DFT results

compound; symmetry; system; functional; remark; result
CaPdLiZn; R3m, #160; -; PET-MAD-S 1.6 (machine-learned potential); without LO-TO splitting; highest optical phonon frequency at Γ 357 cm^-1
NaSrCO3F; P-6m2; -; MS2; -; calculated smallest direct gap 3.885 eV
KNaAl2Po3Te; C2, #5; -; revPBE0; -; mean atomic volume 33.9 A^3/atom
Ca2Rh; I4/mmm, #139; -; optB88-vdW; -; mean atomic volume 25.9 A^3/atom
LuZnSn2; P4/nmm, #129; -; SevenNet-0 (machine-learned potential); -; lowest q = 0 optical phonon frequency ν_opt (minus sign if imaginary) 34.19 cm^-1
SrPt2Cd3; P6/mmm, #191; -; DFT-LDA; -; near-Fermi-level density of states (DOS, window half-width ≈ 0.2 eV) 0.394 states/eV per atom
SrPtSeO6; P312, #149; lattice fixed to that of SrPtWO6; GGA-PBEsol; without LO-TO splitting; highest optical phonon frequency at Γ 667 cm^-1
Sc2SiGe; Amm2, #38; [010]–[001] shear strain: +3.38%; PET-OMAD-S (machine-learned potential); -; "total energy per atom referenced to zero strain 3.441 meV/atom; shearing stress (τ) 1.800 GPa"